diamond cubic Si, O-Al pair (O_{i}–Al_{Si}), charge 0, spin 1/2, about Cs symmetry, nucleus: Si with 3 Si at 2.31 to 2.34 Å and 1 Al at 2.55 Å, with the most spin / DD-PBE0 on HSE06 geometries (remark: this charge is never the stable one; probably depends on the cell's size; sensitive to the k-mesh; the isotropic part lacks core polarization) / ²⁹Si a_iso -28.2 MHz / A_dip(²⁹Si) (A∥ = A_iso + 2A_dip) -28.3 MHz